Calculations on MgHg2SeTe2 (space group Immm) (with the lattice vectors of MgCd2SeTe2) with r2SCAN yield a DOS within ~0.2 eV of E_F of 0.389 states/eV per atom.
Calculations on Ni4Ru3Al (space group Pmmm) with LAK yield a DOS within ~0.2 eV of E_F of 1.105 states/eV per atom.
With r2SCAN, we obtain for HfVSb (space group I4/mmm) (biaxially strained by -0.5% in the (110) plane) a DOS within ~0.2 eV of E_F of 0.506 states/eV per atom, a strain energy E_s of 1.025 meV atom⁻¹ and a mean in-plane stress (negative in compression) of -1.759 GPa.
With MGGAC, we obtain for Nb2Co (space group P-3m1) a DOS within ~0.2 eV of E_F of 0.739 states/eV per atom, a spin polarisation near the Fermi level of 27.34 % and a largest local magnetic moment (spin contribution) of 1.593 μB.